| Compound | Case | Method | Remark | Stable charge with the Fermi level at the VBM of In0.5Ga0.5As [e] | Stable charge with the Fermi level at the CBM of In0.5Ga0.5As [e] |
|---|---|---|---|---|---|
| As vacancy near the heterointerface of In0.5Ga0.5As grown pseudomorphically on InP(001) | d_int = 0.8 Å (in In0.5Ga0.5As, from interface #1) | TASK | one site in one model; shallow levels aren't counted | 1 | -1 |